Simulation summary

| Compound | Space group | Method | Result |
|---|---|---|---|
| C4N5S3 | #14 | DD-RSH-CAM | calculated excess of the least direct gap over the band gap by DD-RSH-CAM 0.01 eV |
| La3Pd4In7 | #12 | r2SCAN+rVV10 | formation energy -0.76 eV per atom |
| Sr24SnNb15O64 | #160 | r²SCAN | density 4.71 g/cm³; energy above competing phases 86 meV/atom; cohesive energy 6.19 eV/atom; states at Fermi level 0.18 per eV per atom |
| Na32Mn7HfO32 | P1 | r2SCAN+U | formation energy -1.81 eV per atom |